Calculated properties

HSE06 hybrid DFT run on monoclinic Sr5GeP2 (space group C2/c) finished: magnetic moment per atom = 0.00 μ_B/atom
r2SCAN meta-GGA run on monoclinic Mn4Si3 (manganese silicide) (space group P21/c) finished: magnetic moment per atom = 1.43 μ_B/atom
r2SCAN+rVV10 run on MgSi2Se5 (space group C2/c) finished: magnetic moment per atom = 0.00 μ_B/atom
r2SCAN meta-GGA run on tetragonal BaThZr2ON4 (space group P4/mmm) finished: magnetic moment per atom = 0.00 μ_B/atom
r2SCAN meta-GGA run on rhombohedral intermetallic CoNi2Cu2 (space group R-3m) (remark: the magnetic order is undecided) finished: magnetic moment per atom = 0.65 μ_B/atom
r2SCAN meta-GGA run on CdSiN2 (space group I-42d) finished: magnetic moment per atom = 0.00 μ_B/atom
r2SCAN meta-GGA run on orthorhombic Mn4FeGe (manganese iron germanide) (space group Cmmm) finished: magnetic moment per atom = 0.00 μ_B/atom
r2SCAN+U+rVV10 run on rhombohedral Co2ClF3 (space group R-3m) finished: magnetic moment per atom = 0.00 μ_B/atom
r2SCAN meta-GGA run on BaHgICl (space group P4/nmm) finished: magnetic moment per atom = 0.00 μ_B/atom
r2SCAN meta-GGA run on monoclinic BeB4O6(OH)2 (space group P21) finished: magnetic moment per atom = 0.00 μ_B/atom
r2SCAN+rVV10 run on alpha-La2W2O9 finished: magnetic moment per atom = 0.00 μ_B/atom
r2SCAN+rVV10 run on CoGaTaS5 (space group P-3m1) (remark: the magnetic order is undecided) finished: magnetic moment per atom = 0.07 μ_B/atom
r2SCAN+rVV10 run on ZrO(NO2)2 (space group P21/m) finished: magnetic moment per atom = 0.00 μ_B/atom
r2SCAN meta-GGA run on VBe3 (space group Pm-3m) finished: magnetic moment per atom = 0.00 μ_B/atom
r2SCAN meta-GGA run on monoclinic Rh2SiSe5 (space group P2/m) finished: magnetic moment per atom = 0.00 μ_B/atom
HSE06 hybrid DFT run on monoclinic CoTi2WN5 (cobalt titanium tungsten nitride) (space group Cm) (remark: the magnetic order is undecided) finished: magnetic moment per atom = 0.00 μ_B/atom
r2SCAN meta-GGA run on monoclinic InAlSe2S (space group Cc) finished: magnetic moment per atom = 0.00 μ_B/atom
r2SCAN+U+rVV10 run on NiNb2F12 (space group R-3) (remark: the magnetic order is undecided) finished: magnetic moment per atom = 0.13 μ_B/atom
HSE06 hybrid DFT run on NaBiTiReO6 (space group R3) finished: magnetic moment per atom = 0.00 μ_B/atom
r2SCAN meta-GGA run on tetragonal intermetallic FePd2Ga7 (space group I4/mmm) (remark: the magnetic order is undecided) finished: magnetic moment per atom = 0.22 μ_B/atom
r2SCAN meta-GGA run on orthorhombic Cs2MgGe4 (cesium magnesium germanide) (space group Cmcm) finished: magnetic moment per atom = 0.00 μ_B/atom
OFR2 run on cubic MnFe3C (manganese iron carbide) (space group Pm-3m) finished: magnetic moment per atom = 0.63 μ_B/atom
r2SCAN+rVV10 run on trigonal ZnAl2TaS6 (zinc aluminum tantalum sulfide) (space group P3m1) (remark: the magnetic order is undecided) finished: magnetic moment per atom = 0.05 μ_B/atom
r2SCAN meta-GGA run on rhombohedral Rh3Te8 (rhodium telluride) (space group R-3) finished: magnetic moment per atom = 0.00 μ_B/atom
r2SCAN meta-GGA run on rhombohedral intermetallic CoPdCu3Zn3 (space group R3m) finished: magnetic moment per atom = 0.00 μ_B/atom
r2SCAN meta-GGA run on orthorhombic CoMn4FeN4 (cobalt manganese iron nitride) (space group Cmmm) finished: magnetic moment per atom = 0.00 μ_B/atom
r2SCAN meta-GGA run on hexagonal ScVN2 (scandium vanadium nitride) (space group P63/mmc) finished: magnetic moment per atom = 0.00 μ_B/atom
r2SCAN meta-GGA run on orthorhombic GdSc3O6 (gadolinium scandium oxide) (space group Pnma) (remark: the magnetic order is undecided) finished: magnetic moment per atom = 0.00 μ_B/atom
r2SCAN meta-GGA run on trigonal ZnGaAsPo (space group P3m1) finished: magnetic moment per atom = 0.00 μ_B/atom
r2SCAN+rVV10 run on LaHf3As4 (space group P63/mmc) (remark: the magnetic order is undecided) finished: magnetic moment per atom = 0.05 μ_B/atom
r2SCAN+rVV10 run on triclinic C13Sb2H2Br6 (space group P-1) finished: magnetic moment per atom = 0.00 μ_B/atom
r2SCAN meta-GGA run on suolunite (Ca2Si2O5(OH)2·H2O) finished: magnetic moment per atom = 0.00 μ_B/atom